First-principles data

Compound & Symmetry & System & Method & Remark & Result \\
\hline
perovskite-structured BiScO₃ & - & SG R3c, relaxed to stress = 0, apc ≤ bpc ≤ cpc, 1 domain, 0 K, const. strain & DFT-PBEsol & not checked against measurements; the cell is polar, so this may be a frozen ferroelectric's response & static dielectric tensor component εaa 41.7; total (electronic + ionic) dielectric constant along b 41.7; total (ionic + electronic) dielectric constant in the c direction 41.9 \\
gaseous BiF4 & - & name: bismuth tetrafluoride & ωB97M-V//ωB97X-D3(BJ) & - & F 2p contribution to the hole orbital after ionisation without geometry relaxation 61 %; Bi 6s contribution to the hole orbital after ionisation without geometry relaxation 37 %; rms radius of the orbital vacated by ionization without geometry relaxation 1.9 angstrom \\
Cu (111), bare & - & HfI4 adsorbed on a full inhibitor layer of acetylacetone (enol) (bound by Hacac → C5H7O2* + ½ H2; 2.7 per nm²), less one molecule per cell,, 1.48 nm² periodic slab, gas held at 10 Pa & transition-state theory on rev-vdW-DF2//r²SCAN+rVV10 & not checked against measurements; the inhibitors move aside, over an unknown barrier; with estimated vibrations & log10 of the equilibrium site occupancy (fraction of sites) by the intact molecule at 250 °C, neglecting reactions 0.0 \\
bare W(110) & - & inhibitor layer of trimethoxy(propyl)silane (bound by Si(nPr)(OMe)3 → SiC5H13O2* + CH2O* + ½ H2), 1.48 nm² cell & rev-vdW-DF2//r²SCAN+rVV10 & r2SCAN+rVV10 missed its lab check on layers' densities and losses & differential reaction energy per molecule between coverages of 0 and 0.7 nm⁻² -2.58 eV; differential reaction energy per molecule between coverages of 0.7 and 1.3 nm⁻² -2.39 eV \\
isolated neutral P–Ta atom pair & - & b = 0 trajectory on the lowest electronic state found, as a function of relative translational energy & scalar-relativistic CCSD(T) & not checked against measurements & internuclear separation at closest approach for E = 1000 eV 0.569 angstrom \\
gaseous SiF3(OPh) & - & name: trifluoro(phenoxy)silane & binary-encounter-Bethe (BEB) theory on Hartree-Fock orbitals with an ωB97M-V threshold & not checked against measurements & total electron-impact ionization cross section at 10 eV 0.187 Å²; total electron-impact ionization cross section at 12 eV 0.833 Å²; total electron-impact ionization cross section at 15 eV 1.85 Å²; total electron-impact ionization cross section at 20 eV 4.33 Å²; total electron-impact ionization cross section at 30 eV 9.64 Å²; total electron-impact ionization cross section at 50 eV 15.0 Å² \\
Nb3Au2 & I4/mmm & r2SCAN structure & LAK + Boltzmann transport with a constant mean free path & the same calculation in r2SCAN missed its lab check & normal Hall coefficient at 295 K (low field along a, negative for n-type conduction) 1.45 ×10⁻¹⁰ m³/C; low-field ordinary Hall coefficient RH at 295 K for B ∥ c 1.83 ×10⁻¹⁰ m³/C; ordinary ⟨RH⟩ (295 K, B → 0, orientation average) 1.58 ×10⁻¹⁰ m³/C \\
SiHOC(CH₃)(CHC(CH₃)(O)) adsorption on Co/Si-terminated CoSi(100) & - & - & r²SCAN+rVV10//rev-vdW-DF2 & the same calculation in rev-vdW-DF2 missed its lab check; the slab's lower magnetic state isn't used & formation energy (gas-phase reference states: CH₄, H₂O, SiH₄, H₂) 3.12 eV \\
gaseous GeH3(SiMe3) & - & name: (trimethylsilyl)germane & ωB97X-D3(BJ) & - & ZPE 3.677 eV \\
amorphous SiO₂ surface with a coverage of 4.1 OH/nm² & - & etch step (*O)SiF3 + H2(g) → *OH + SiHF3(g) (H2 breaking the last Si-O back bond; once the site has reacted with 2 HF), initial d(Si-F) = 1.56, 1.57, 1.57 Å and d(Si-O) = 1.60 Å at the reacting Si, 1.60 Å bond broken, cell area 1.45 nm² & RPBE//r²SCAN+rVV10 & not checked against measurements; a better way to the gas may need less; one patch of a glass that a learned potential made; one site of one small amorphous model; the surface is metastable, as it has a lower form & desorption energy of the gas-phase product 0.01 eV \\
amorphous InGaZnO4 & - & O atom (bonded to 1 Ga and 2 Zn; 2.56 Å from the defect) at an O vacancy (charge 0; the missing O was bonded to 1 In, 1 Ga and 2 Zn; nearest metals Ga at 1.8 Å, In at 2.3 Å, Zn at 2.5 Å, Zn at 2.5 Å and Zn at 3.2 Å) & DFT-r2SCAN & not checked against measurements; a learned potential made the glass; with the core hole its sign may differ & initial-state O 1s core-level binding energy shift relative to the O average in the defect-free film -0.47 eV; initial-state contribution to the O 1s binding energy shift, referenced to the same atom with no defect present 0.27 eV \\
Ga on B's site beside a vacancy of N in free-standing monolayer h-BN & - & - & rev-vdW-DF2 & - & preferred charge state when the Fermi level lies at the middle of the band gap 0.00 e \\
monoclinic HfO2 & P21/c & Sn on Hf's site, in its lowest form at each charge & DFT-HSE06 & the supercell may bias an open shell's anisotropy; not checked against measurements & lowest eigenvalue of the elastic dipole tensor in charge state +1, with the Fermi level at the VBM (positive for lattice expansion) -1.4 eV; intermediate principal value of the elastic dipole tensor (positive = expansive) for charge state +1, Fermi level at the VBM 1.7 eV; P_max(q = +1, EF = E_VBM), largest eigenvalue of the elastic dipole tensor (positive = expansion) 3.7 eV \\
zinc-blende Si₀.₅Ge₀.₅ & No. 216 & interstitial copper atom, an ordered alloy, charge 0, spin 1/2, about Td symmetry, nucleus: Ge with 4 Si at 2.40 to 2.41 Å, 4.86 Å from the atom with the most spin, mean of 4 alike & DFT-HSE06 & probably depends on the cell's size; the isotropic part lacks core polarization & isotropic ⁷³Ge hyperfine constant -33.5 MHz; b(⁷³Ge) (hyperfine tensor with A∥ = a + 2b) -0.84 MHz \\
additional F atom in a-Ta₂N & - & averaged over cells, 50% occupancy of the most stable site in equilibrium with ideal F₂ gas & DFT-r2SCAN & not checked against measurements; a cell of the glass isn't fully settled; a most stable site has a host atom moved to another place, and a lower one may have been missed; a learned potential made the glass & log10 of the gas pressure in bar at 25 °C -124.4; log10 of the gas pressure in bar at 100 °C -97.7; log10 of the gas pressure in bar at 400 °C -50.5 \\
wurtzite GaN & P63mc & Ge on N's site, charge 0, spin 1/2, about C1 symmetry, nucleus: Ga with 4 N at 1.93 to 1.95 Å, 4.94 Å from the atom with the most spin & PBEsol on HSE06 geometries & the isotropic part lacks core polarization & isotropic hyperfine parameter a(⁶⁹Ga) 32.4 MHz; ⁶⁹Ga anisotropic hyperfine parameter b (A∥ = a + 2b) 3.27 MHz \\
reaction Ti(CH3CH(CH2)CH3)(N(CH3)2)2Cl* → Ti(CH3C(CH2)CH3)(N(CH3)2)2Cl* + H* on Al-terminated γ-TiAl(110) & - & - & harmonic transition-state theory on RPBE//rev-vdW-DF2 & further bonds break past the saddle & log10(kf/s⁻¹) at 200 °C -0.8; log10(kf/s⁻¹) at 300 °C 1.7; log10(kf/s⁻¹) at 400 °C 3.4; log10 of the reverse rate constant in s⁻¹ at 300 °C, per site at unit coverages 4.4 \\
(2×1)-reconstructed Si(100) surface with each dimer atom capped by a single H & - & etch step (*Si)2(*SiH)SiH + H(g) → (*Si)2SiH2 + *SiH• (H• breaking the Si-Si dimer bond; biaxially strained by -2%), computational cell spanning 1.14 nm² in the surface plane & r²SCAN+rVV10 & - & ZPE correction to the reaction energy (separated reactants → product) 0.17 eV \\
isolated neutral Mn–Sb atom pair & - & unrestricted formalism, lowest electronic state obtained & scalar-relativistic r²SCAN & - & mean-square total spin ⟨S²⟩ at a distance of 2.2 Å 6.84; mean-square total spin ⟨S²⟩ at a distance of 2.4 Å 7.02 \\
alpha-Al2O3 & R-3c & La on Al's site, charge +1, spin 1/2, about C1 symmetry, nucleus: La with 10 O at 2.14 to 3.05 Å, part of the defect, 4.12 Å from the atom with the most spin & DFT-HSE06 & the isotropic part lacks core polarization & smallest-magnitude principal value of the HFC tensor A(¹³⁹La) -8.71 MHz; ¹³⁹La A-tensor principal component (intermediate in magnitude) -9.28 MHz; largest-magnitude principal value of the ¹³⁹La hyperfine tensor 146 MHz \\
isolated neutral F–Ir atom pair & - & pair energy minus the sum of the isolated-atom energies, lowest state found & scalar-relativistic MP2 & not checked against measurements; lacks spin-orbit coupling, which matters here & interatomic potential energy U(r) at r = 0.8 Å 174.2 eV; interatomic potential energy U(r) at r = 0.9 Å 102.5 eV; interatomic potential energy U(r) at r = 1 Å 59.92 eV; interatomic potential energy U(r) at r = 1.1 Å 33.63 eV; interatomic potential energy U(r) at r = 1.2 Å 17.34 eV; interatomic potential energy U(r) at r = 1.3 Å 7.476 eV \\
4H-SiC(0001) slab with one H atom bonded to each top-layer Si atom & - & Hf atom (in C6H18HfN3; bonded to 3 N, and to Si of the surface) of the adsorbed product of the step Si-H* + Hf(NMe2)4 → Si-Hf(NMe2)3* + HNMe2, surface coverage 1.02 nm⁻² & r²SCAN on r²SCAN+rVV10 geometries & the product may have lower forms & Bader atomic charge q(Hf) in the electronic ground state 2.16 e; final-state Bader charge of Hf, including the core-hole charge 1.98 e; Bader electron gain ΔN of the adsorbate in response to core ionization (overestimates the transferred charge) 0.42 \\
beta-Ga2O3 & C2/m & S on O's site next to interstitial H, charge +1, at a 3-fold site of O, C1 symmetry, atom: the defect's H, with 1 O as neighbours & DFT-r2SCAN & the structure may be metastable in r2SCAN & Einstein wavenumber ν̃_E in the stiffest direction with the remaining atoms held fixed 3354 1/cm; second-highest vibrational wavenumber from the single-atom partial Hessian (all other atoms frozen) 976 1/cm; single-atom vibrational frequency in the softest direction with all other atoms frozen 644 1/cm \\
amorphous Si₃N₄ with surface densities of 4.3 NH₂ and 4.3 NH per nm² & - & reaction N-H* + HfCl4 → N-HfCl3* + HCl at a full inhibitor layer of benzotriazole (bound by benzotriazole + NH2* → C6H4N3* + NH3; 3.4 per nm²), less one molecule per cell,, cell footprint 1.16 nm² & r²SCAN+rVV10 & not checked against measurements; its edge-sharing tetrahedra may be unusually reactive; one patch of a glass that a learned potential made; the slab has a lower form & reaction energy from the separated reactants to the separated products 0.36 eV \\